{"compound": "ordered Hf0.5Zr0.5O2", "space_group": "Pc, monoclinic", "system": "magnesium-hydrogen pair (Mg_Hf–H_i), total magnetic moment 1 μB for q = 0 and 0 μB for q = -1, metastable configuration at q = -1", "method": "DD-r2SCAN", "remark": "one charge is never the lowest (negative U)", "transition level above valence band (0/-1) [eV]": 1.40, "transition level below conduction band (0/-1) [eV]": 4.93}